First-principles data

compound	symmetry	case	method	remark	result
Cr3Si	Pm-3n	Mn substituting for Cr, 1 in 24	DFT (PBEsol)	-	density of states within about 0.4 eV of the Fermi level 0.711 states/eV per atom
SrPdP	P-6m2	neutral Pd interstitial, 24-atom cell	HSE06 hybrid DFT	doubtful	density of states within about 0.4 eV of the Fermi level 0.288 states/eV per atom
Ti3Mo2Si3C8	P3m1, trigonal	aluminum replacing silicon (AlSi) (site 1 of 3), 8.33% Al substitution	mBEEF	-	density of states within about 0.4 eV of the Fermi level 0.326 states/eV per atom
TiNiSi-type MnNiGe	-	-	r²SCAN+rVV10	-	density of states within about 0.4 eV of the Fermi level 0.435 states/eV per atom; spin polarisation near the Fermi level -15.12 %; largest spin moment on one atom 3.596 μB
Hf3Ti2Ge3	P6_3/mcm, hexagonal	lead replacing germanium (PbGe), site fraction 1/12	HSEsol	-	density of states within about 0.4 eV of the Fermi level 0.394 states/eV per atom
Pt3Au	Pmmm, orthorhombic	neutral vacancy on the platinum sublattice (VPt) (next to 2 Au and 10 Pt), 32 atoms per supercell	DFT (PBEsol)	-	density of states within about 0.4 eV of the Fermi level 1.183 states/eV per atom
Ti2PdN	R-3m	neutral N vacancy, 28-atom cell	HSE06 hybrid DFT	doubtful: the average over energy may be far from the value at the Fermi level itself, and can even change the other way	density of states within about 0.4 eV of the Fermi level 0.528 states/eV per atom
Cu3InO6	C2/m, monoclinic	mercury replacing copper (HgCu) (4-fold site), site fraction 1/9	optB86b-vdW	-	density of states within about 0.4 eV of the Fermi level 0.625 states/eV per atom; spin polarisation near the Fermi level -1.73 %; net spin moment of the cell 3.107 μB; largest spin moment on one atom 0.263 μB
SrMg2Rh2	I4/mmm, tetragonal	-	DFT-LDA	-	density of states within about 0.4 eV of the Fermi level 0.484 states/eV per atom
Rh6Al2B	Fm-3m	Cd substituting for Al, 1 in 8	HSE06 hybrid DFT	-	density of states within about 0.4 eV of the Fermi level 0.497 states/eV per atom
Sr2Au5Al5	Pmmm, orthorhombic	-	HSE06 hybrid DFT	-	density of states within about 0.4 eV of the Fermi level 0.318 states/eV per atom
Sc4Ag2ZnAl	R-3m	-	HSE06 hybrid DFT	-	density of states within about 0.4 eV of the Fermi level 0.547 states/eV per atom
LaY3Bi2AsTe	C2/m, monoclinic	-	HSE06 hybrid DFT	-	density of states within about 0.4 eV of the Fermi level 0.274 states/eV per atom; energy of mixing from La4Bi2AsTe and Y4Bi2AsTe in the P2/m structure 26.21 meV/atom
Ba8Pt3Pd2	C2/m	-	r²SCAN+rVV10	-	density of states within about 0.4 eV of the Fermi level 0.501 states/eV per atom
ScNiAl5	P4/mmm, tetragonal	-	DFT (PBEsol)	-	density of states within about 0.4 eV of the Fermi level 0.322 states/eV per atom
NbAu2	P6/mmm, hexagonal	aluminum replacing niobium (AlNb), site fraction 1/9	N12	-	density of states within about 0.4 eV of the Fermi level 0.471 states/eV per atom